At the ωB97M-V/SMD//B3LYP-D4 level, the second intermediate in the aqueous cleavage of the Si-Si bond of SiF3-SiH2OH (a cluster model of silicon) by water (3 further explicit waters, in pure water, associative path; at this point: with the bond broken and a new group on the center) shows a central Si atomic charge (IAO) of 2.12 e, an IAO partial charge of the leaving silicon atom of 0.15 e and a Wiberg bond order (WBO) of the new silicon–oxygen bond of 0.87.